Relaxed structures from a DFT study of Sn on Ga's site next to Zn on Ga's site in InGaZnO4 (P2/m)

They can include metastable forms and reference structures, such as a clean host or a free molecule. Learned potentials proposed many of the starting structures, and made any amorphous part.

A periodic cell (Ga22In24O96SnZn25, charge +1, net moment 1 μB), relaxed in HSE06:
168
Lattice="-6.6269 -7.6318 8.5523 -6.6422 7.5823 -8.6074 -3.3892 -9.5682 -8.6349" pbc="T T T"
O -9.961 -2.05 -14.884
Ga -8.317 -2.98 -14.704
O -13.322 -5.791 -12.848
O -6.715 -5.784 -12.797
O -8.373 -2.943 -12.765
O -10.014 -0.072 -12.76
O -10.003 -5.778 -12.678
O -11.663 -2.929 -12.655
O -8.314 2.825 -12.604
In -11.682 -4.856 -11.679
In -8.359 -4.842 -11.662
In -6.693 -1.96 -11.688
In -10.013 -2.005 -11.619
In -8.315 0.899 -11.608
O -11.712 -6.767 -10.701
O -6.71 -3.879 -10.674
O -8.366 -1.029 -10.666
O -8.356 -6.739 -10.558
O -10.019 -3.901 -10.539
Zn -14.954 -6.862 -8.751
Zn -11.668 -6.766 -8.72
Zn -5.077 -6.707 -8.74
Zn -13.242 -3.838 -8.713
Zn -6.718 -3.847 -8.695
Zn -8.341 -1.006 -8.674
Ga -6.717 -9.589 -8.632
Ga -8.37 -6.74 -8.618
Ga -10.013 -3.89 -8.597
Ga -11.657 -1.018 -8.607
Ga -5.06 -0.973 -8.612
Ga -6.679 1.86 -8.58
O -13.29 -7.81 -8.36
O -6.761 -7.712 -8.408
O -8.403 -4.859 -8.408
O -10.054 -2.005 -8.427
O -6.714 3.739 -8.402
O -9.959 -7.664 -8.31
O -11.609 -4.825 -8.309
O -5.015 -4.78 -8.282
O -6.634 -1.919 -8.294
O -8.276 0.931 -8.305
O -14.964 -6.664 -6.456
O -8.398 -6.736 -6.452
O -10.04 -3.887 -6.462
O -3.367 -3.888 -6.485
O -11.682 -1.045 -6.469
O -13.382 -9.663 -6.413
O -9.951 -9.554 -6.356
O -6.736 -9.6 -6.439
O -13.258 -3.841 -6.403
O -5.057 -1.013 -6.421
O -6.703 1.839 -6.437
O -8.341 4.676 -6.443
O -11.576 -6.686 -6.325
O -5.057 -6.616 -6.295
O -6.624 -3.791 -6.323
O -8.269 -0.957 -6.343
O -9.909 1.887 -6.347
O -4.922 4.732 -6.307
Ga -8.341 -10.523 -6.166
Ga -9.985 -7.673 -6.159
Sn -3.359 -7.645 -6.171
Ga -11.632 -4.817 -6.151
Zn -11.66 -10.557 -6.095
Zn -13.271 -7.706 -6.145
Zn -8.335 -4.804 -6.059
Ga -5.023 -4.735 -6.114
Zn -9.976 -1.954 -6.061
Ga -6.659 -1.915 -6.121
Ga -8.3 0.92 -6.131
Zn -5.077 -10.571 -6.033
Zn -6.745 -7.678 -6.039
Zn -3.351 -1.917 -6.043
Zn -4.996 0.923 -6.039
Zn -6.642 3.764 -6.023
O -8.346 -10.527 -4.215
O -9.988 -7.679 -4.214
O -11.66 -4.8 -4.215
O -4.992 -4.777 -4.183
O -13.296 -1.979 -4.225
O -6.664 -1.933 -4.182
O -8.304 0.911 -4.193
O -10.018 -13.37 -4.146
O -11.631 -10.531 -4.103
O -13.311 -7.666 -4.125
O -6.651 -7.648 -4.059
O -8.301 -4.794 -4.078
O -9.945 -1.946 -4.083
O -3.321 -1.93 -4.062
O -11.595 0.895 -4.113
O -4.97 0.938 -4.054
In -8.354 -12.443 -3.169
In -11.678 -12.451 -3.139
In -10.001 -9.574 -3.105
In -6.692 -9.57 -3.067
In -11.651 -6.724 -3.131
In -8.338 -6.71 -3.079
In -13.286 -3.858 -3.054
In -9.977 -3.856 -3.081
In -6.667 -3.835 -3.07
In -11.62 -1.005 -3.104
In -8.311 -0.99 -3.064
In -4.995 -0.976 -3.062
In -1.676 -0.967 -3.063
In -9.957 1.859 -3.104
In -6.641 1.87 -3.053
In -3.323 1.881 -3.058
In -5.034 -6.686 -3.024
In -3.349 -3.822 -3.011
O -11.685 -14.369 -2.141
O -8.355 -14.327 -2.092
O -6.74 -11.507 -2.066
O -8.364 -8.635 -2.084
O -10.017 -5.778 -2.101
O -3.374 -5.759 -2.052
O -11.644 -2.906 -2.081
O -5.027 -2.887 -2.053
O -6.667 -0.043 -2.057
O -9.996 -11.494 -1.977
O -11.662 -8.623 -1.998
O -13.284 -5.774 -1.975
O -8.313 -2.897 -1.953
O -9.966 -0.044 -1.966
O -5.016 -8.605 -1.946
O -6.673 -5.738 -1.947
O -1.677 -2.854 -1.918
O -3.319 -0.02 -1.936
Zn -13.273 -0.107 -0.16
Ga -10.119 -11.416 -0.071
Zn -8.336 -8.606 -0.103
Zn -9.983 -5.761 -0.117
Zn -3.342 -5.734 -0.06
Zn -11.619 -2.907 -0.094
Zn -4.995 -2.872 -0.07
Zn -6.639 -0.029 -0.074
Ga -6.677 -5.752 -0.002
Ga -8.322 -2.911 -0.012
Ga -1.684 -2.875 0.025
Ga -9.948 -0.071 -0.028
O -8.429 -12.353 0.091
O -10.079 -9.569 0.162
O -11.698 -6.742 0.17
O -5.061 -6.722 0.186
O -6.705 -3.872 0.2
O -8.348 -1.036 0.2
O -1.724 -0.995 0.229
O -10.052 -15.329 0.32
O -6.622 -9.51 0.283
O -8.278 -6.675 0.283
O -9.918 -3.833 0.284
O -3.288 -3.795 0.309
O -11.56 -0.966 0.306
O -4.923 -0.936 0.325
O -6.694 -5.774 2.139
O -8.348 -2.921 2.147
O -8.259 -8.577 2.234
O -9.905 -5.729 2.246
O -4.912 -2.836 2.275
Ga -6.643 -9.533 2.448
Ga -8.295 -6.693 2.435
Ga -9.933 -3.856 2.447
Zn -4.984 -6.687 2.519
Zn -6.636 -3.83 2.508
Ga -3.305 -3.816 2.46
Zn -8.295 -12.349 2.63
O -8.3 -6.701 4.376
In -6.626 -5.73 5.469
O -6.655 -7.644 6.49

A periodic cell (Ga22In24O96SnZn25), relaxed in HSE06:
168
Lattice="-6.6269 -7.6318 8.5523 -6.6422 7.5823 -8.6074 -3.3892 -9.5682 -8.6349" pbc="T T T"
O -9.963 -2.061 -14.907
Ga -8.316 -2.98 -14.714
O -13.325 -5.792 -12.857
O -6.709 -5.779 -12.802
O -8.368 -2.94 -12.775
O -10.045 -0.092 -12.756
O -10 -5.775 -12.69
O -11.649 -2.921 -12.675
O -8.315 2.829 -12.673
In -11.682 -4.85 -11.692
In -8.357 -4.838 -11.669
In -6.689 -1.961 -11.681
In -8.316 0.909 -11.683
In -10.012 -2.003 -11.621
O -11.707 -6.765 -10.71
O -6.711 -3.88 -10.674
O -8.365 -1.013 -10.684
O -8.355 -6.737 -10.567
O -10.014 -3.901 -10.549
Zn -11.678 -6.754 -8.722
Zn -14.95 -6.728 -8.731
Zn -5.066 -6.693 -8.736
Zn -6.689 -3.857 -8.69
Zn -8.337 -1.005 -8.695
Ga -6.715 -9.584 -8.632
Ga -8.37 -6.735 -8.627
Ga -10.022 -3.893 -8.604
Ga -11.664 -1.032 -8.608
Ga -5.04 -0.998 -8.604
Ga -6.679 1.854 -8.608
O -13.308 -7.788 -8.369
O -6.759 -7.704 -8.413
O -8.401 -4.857 -8.42
O -10.049 -2.005 -8.437
O -6.714 3.733 -8.404
O -9.96 -7.658 -8.322
O -11.625 -4.813 -8.315
O -4.981 -4.773 -8.284
O -6.635 -1.921 -8.299
O -8.274 0.93 -8.307
O -6.736 -9.601 -6.452
O -8.401 -6.737 -6.453
O -10.034 -3.887 -6.47
O -11.675 -1.039 -6.478
O -8.342 4.674 -6.452
O -13.378 -9.67 -6.435
O -9.95 -9.553 -6.369
O -3.443 -3.845 -6.374
O -5.064 -1.004 -6.431
O -6.702 1.839 -6.44
O -9.908 1.887 -6.355
O -14.958 -6.732 -6.343
O -11.571 -6.686 -6.331
O -5.067 -6.616 -6.292
O -13.219 -3.823 -6.334
O -6.644 -3.793 -6.332
O -8.27 -0.956 -6.344
O -4.92 4.732 -6.313
Ga -8.341 -10.526 -6.168
Ga -9.986 -7.672 -6.157
Sn -3.37 -7.655 -6.172
Ga -11.63 -4.813 -6.157
Zn -11.659 -10.557 -6.098
Zn -13.263 -7.715 -6.148
Zn -8.34 -4.806 -6.058
Ga -5.04 -4.73 -6.104
Zn -9.975 -1.955 -6.067
Ga -6.661 -1.916 -6.13
Ga -8.299 0.921 -6.141
Zn -5.076 -10.575 -6.045
Zn -6.746 -7.677 -6.04
Zn -3.356 -1.913 -6.04
Zn -4.999 0.926 -6.043
Zn -6.643 3.763 -6.038
O -8.347 -10.529 -4.226
O -9.986 -7.687 -4.213
O -11.634 -4.816 -4.212
O -5.032 -4.796 -4.164
O -13.29 -1.952 -4.222
O -6.663 -1.934 -4.187
O -8.305 0.913 -4.2
O -10.012 -13.368 -4.15
O -11.637 -10.529 -4.113
O -13.282 -7.683 -4.122
O -6.656 -7.654 -4.06
O -8.304 -4.799 -4.075
O -9.945 -1.948 -4.088
O -3.322 -1.899 -4.052
O -11.594 0.889 -4.121
O -4.968 0.942 -4.057
In -11.667 -12.444 -3.129
In -8.353 -12.44 -3.132
In -10 -9.586 -3.097
In -6.688 -9.576 -3.074
In -11.646 -6.73 -3.118
In -8.339 -6.718 -3.077
In -13.294 -3.864 -3.119
In -9.98 -3.86 -3.081
In -6.67 -3.837 -3.061
In -3.344 -3.828 -3.074
In -11.621 -1.004 -3.101
In -8.312 -0.988 -3.074
In -4.994 -0.974 -3.057
In -1.672 -0.961 -3.056
In -9.961 1.863 -3.104
In -6.642 1.874 -3.061
In -3.318 1.886 -3.061
In -5.04 -6.692 -3.015
O -11.685 -14.367 -2.142
O -8.353 -14.339 -2.102
O -6.713 -11.496 -2.099
O -8.36 -8.639 -2.083
O -10.01 -5.782 -2.092
O -3.361 -5.755 -2.077
O -11.656 -2.916 -2.097
O -5.017 -2.892 -2.064
O -6.668 -0.042 -2.063
O -10.004 -11.491 -1.996
O -11.653 -8.631 -1.99
O -13.293 -5.771 -1.997
O -8.315 -2.895 -1.955
O -9.963 -0.044 -1.971
O -5.02 -8.61 -1.943
O -6.682 -5.745 -1.94
O -1.674 -2.864 -1.939
O -3.318 -0.007 -1.934
Ga -10.009 -11.477 -0.055
Zn -6.691 -11.47 -0.111
Zn -8.334 -8.626 -0.099
Zn -9.982 -5.768 -0.11
Zn -3.337 -5.736 -0.089
Zn -11.622 -2.909 -0.114
Zn -4.988 -2.874 -0.082
Zn -6.641 -0.024 -0.076
Ga -6.677 -5.757 0.001
Ga -8.323 -2.905 -0.013
Ga -1.683 -2.88 -0.001
Ga -9.955 -0.05 -0.028
O -8.406 -12.358 0.243
O -10.063 -9.598 0.166
O -11.7 -6.751 0.156
O -5.057 -6.726 0.174
O -6.706 -3.871 0.189
O -8.351 -1.029 0.19
O -1.722 -0.998 0.213
O -10.04 -15.309 0.322
O -6.622 -9.53 0.288
O -8.277 -6.685 0.288
O -9.92 -3.833 0.276
O -3.283 -3.8 0.3
O -11.559 -0.971 0.29
O -4.924 -0.935 0.312
O -6.691 -5.772 2.132
O -8.345 -2.922 2.136
O -8.254 -8.576 2.242
O -9.904 -5.728 2.241
O -4.91 -2.836 2.254
Ga -6.635 -9.536 2.442
Ga -8.291 -6.696 2.434
Ga -9.931 -3.854 2.444
Zn -8.317 -12.353 2.461
Zn -4.979 -6.686 2.515
Zn -6.631 -3.828 2.512
Ga -3.304 -3.817 2.455
O -8.296 -6.691 4.375
In -6.618 -5.724 5.473
O -6.654 -7.637 6.495
Zn -6.624 -7.667 8.453
